| compound | case | method | remark | thermodynamic energy threshold E_thr at 0 K [eV] |
|---|---|---|---|---|
| gas-phase dissociative electron attachment e⁻ + GeMe(OMe)2 → GeMe(OMe) + OCH3⁻ | - | CCSD(T)//ωB97X-D3(BJ) | not checked against measurements | 0.65 |
| gas-phase ion-pair formation e⁻ + Ga(NMe2)3 → Ga(NMe2)2⁻ + NMe2⁺ (rearranged) + e⁻ | - | ωB97M-V//ωB97X-D3(BJ) | not checked against measurements | 7.24 |
| gas-phase dissociative ionization e⁻ + Pt(CO)3(SMe2) → Pt(CO)3⁺ + Me2S + 2 e⁻ | - | PBE0-D3(BJ)//ωB97X-D3(BJ) | not checked against measurements | 9.12 |
| the gas-phase dissociative ionization e⁻ + WOF4(AsH3) → WOF3(AsH3)⁺ + F + 2 e⁻ | - | CCSD(T)//ωB97X-D3(BJ) | not checked against measurements; some of this molecule's thresholds have a large triples correction | 12.64 |
| gas-phase dissociative ionization e⁻ + As(NH2)(OtBu)2 → As(OtBu)2 + NH2⁺ + 2 e⁻ | - | PBE0-D3(BJ)//ωB97X-D3(BJ) | not checked against measurements | 14.09 |
| gas-phase DI process e⁻ + Cr(CO)5(PF3) → 2e⁻ + Cr(CO)5⁺ + PF3 | - | r²SCAN-D4//ωB97X-D3(BJ) | not checked against measurements; the double hybrid and the other functionals disagree; a ground state's spin is unsure | 10.17 |
| gas-phase DEA to HfCl3(hmds) forming HfCl3⁻ + hmds | hmds: bis(trimethylsilyl)amido | ωB97M-V//ωB97X-D3(BJ) | not checked against measurements | 3.72 |
| gas-phase dissociative ionization e⁻ + Nb(O)HEt2 → Nb(O)Et2 + H⁺ + 2 e⁻ | - | ωB97M-V//ωB97X-D3(BJ) | not checked against measurements | 16.47 |
| gas-phase dissociative ionization e⁻ + RhCp(vtms) → Rh(vtms)⁺ (rearranged) + Cp + 2 e⁻ | vtms: vinyltrimethylsilane | r²SCAN-D4//ωB97X-D3(BJ) | not checked against measurements | 9.64 |
| gas-phase DI process e⁻ + ZrCl3(NiPr2) → 2e⁻ + ZrCl3⁺ + NiPr2 | - | ωB97M-V//ωB97X-D3(BJ) | not checked against measurements | 11.83 |
| gas-phase dissociative electron attachment e⁻ + SbCl2(OiPr) → SbCl(OiPr) + Cl⁻ | - | PBE0-D3(BJ)//ωB97X-D3(BJ) | not checked against measurements | 0.03 |
| the gas-phase ion-pair formation e⁻ + TiH(iPr)3 → Ti(iPr)3⁺ (rearranged) + H⁻ + e⁻ | - | B2GP-PLYP-D3(BJ)//ωB97X-D3(BJ) | not checked against measurements | 7.43 |
| gas-phase dissociative ionization e⁻ + ScCl2(NHtBu) → ScCl(NHtBu) + Cl⁺ + 2 e⁻ | - | r²SCAN-D4//ωB97X-D3(BJ) | not checked against measurements | 18.39 |
| gas-phase dissociative ionization e⁻ + MgCp(OSiMe3) → Mg(OSiMe3)⁺ (rearranged) + Cp + 2 e⁻ | - | PBE0-D3(BJ)//ωB97X-D3(BJ) | not checked against measurements | 10.51 |
| gas-phase dissociative ionization e⁻ + Ti(NMe2)3(O2CH) → Ti(NMe2)2(O2CH)⁺ + NMe2 + 2 e⁻ | - | PBE0-D3(BJ)//ωB97X-D3(BJ) | not checked against measurements | 8.74 |
| gas-phase electron-impact dissociative ionization GeCl3(O2CH) + e⁻ → Cl⁺ + GeCl2(O2CH) + 2e⁻ | - | CCSD(T)//ωB97X-D3(BJ) | not checked against measurements | 16.76 |